Na₄Sn₃F₁₀ (C2/c) by r2SCAN => mean Bader basin volume (Na) 8.1 Å³, mean Bader basin volume (Sn) 29.7 Å³, mean Bader basin volume (F) 16.1 Å³
C₃H₁₁NO₇P₂Zn (P1̄) by r2SCAN+rVV10 => mean Bader basin volume (N) 8.7 Å³, mean Bader basin volume (H) 4.1 Å³, mean Bader basin volume (Zn) 11.1 Å³, mean Bader basin volume (C) 9.6 Å³, mean Bader basin volume (P) 3.4 Å³, mean Bader basin volume (O) 17.3 Å³
La₆ScIn₅ (P2/m) by r2SCAN => mean Bader basin volume (La) 27.2 Å³, mean Bader basin volume (Sc) 22.0 Å³, mean Bader basin volume (In) 36.3 Å³
Cd₂AlTaO₆ (P2₁/c) by r2SCAN => mean Bader basin volume (Cd) 13.2 Å³, mean Bader basin volume (Al) 3.2 Å³, mean Bader basin volume (Ta) 8.7 Å³, mean Bader basin volume (O) 11.7 Å³
BaPt₂B (Ima2) by r2SCAN => mean Bader basin volume (Ba) 26.0 Å³, mean Bader basin volume (Pt) 24.7 Å³, mean Bader basin volume (B) 8.6 Å³
BaCdAs₂O₇ (P1̄) by r2SCAN => mean Bader basin volume (Ba) 23.9 Å³, mean Bader basin volume (Cd) 14.7 Å³, mean Bader basin volume (As) 7.8 Å³, mean Bader basin volume (O) 15.3 Å³
kappa-Zr₉Re₄B by r2SCAN => mean Bader basin volume (Zr) 17.6 Å³, mean Bader basin volume (Re) 23.2 Å³, mean Bader basin volume (B) 19.6 Å³
BaScPd₂ (P4/mmm) by r2SCAN => mean Bader basin volume (Ba) 25.5 Å³, mean Bader basin volume (Sc) 11.2 Å³, mean Bader basin volume (Pd) 26.9 Å³
Y2MgRu5Si2 (P4/mbm) by r2SCAN => mean Bader basin volume (Y) 13.8 Å³, mean Bader basin volume (Mg) 5.6 Å³, mean Bader basin volume (Ru) 21.6 Å³, mean Bader basin volume (Si) 10.5 Å³
BaSrPd₂As₂ (P3̄m1) by r2SCAN+rVV10 => mean Bader basin volume (Ba) 26.4 Å³, mean Bader basin volume (Sr) 18.9 Å³, mean Bader basin volume (Pd) 24.1 Å³, mean Bader basin volume (As) 26.9 Å³
Y₄Se₃S₂ (C2/m) by r2SCAN+rVV10 => mean Bader basin volume (Y) 15.3 Å³, mean Bader basin volume (Se) 33.6 Å³, mean Bader basin volume (S) 32.4 Å³
Ca₂NiCu₄Ga₃ (P4̄m2) by r2SCAN => mean Bader basin volume (Ca) 13.5 Å³, mean Bader basin volume (Ni) 16.3 Å³, mean Bader basin volume (Cu) 17.1 Å³, mean Bader basin volume (Ga) 18.7 Å³